First-principles data

formula; symmetry; case; theory; result
NbB2; P6/mmm; Rh migration by the vacancy mechanism, on Nb's site, paired with a vacancy of Nb; r2SCAN meta-GGA; "q_Bader(Rh) at the transition state -0.29 e; magnetic moment of Rh at the transition state 0 Bohr magnetons; relaxation volume at the saddle point 3.0 Å3; nearest rhodium-boron distance at the transition state 2.12 angstrom; nearest rhodium-niobium distance at the transition state 2.65 angstrom"
Ir; Fm-3m, #225; brittle cleavage along a (111) sheet of Rh solutes occupying Ir lattice sites, 3.91 Rh atoms/nm² (1 per 4 primitive surface cells), charge-neutral supercell, cleaved between atomic layers 2.22 Å apart, Rh on the relaxed cleavage surface; r2SCAN meta-GGA; "partial charge on rhodium from Bader analysis 0.09 e; minimum Rh-Ir distance 2.69 angstrom; vertical position of Rh with respect to the outermost host atom (positive outward) 0.03 angstrom"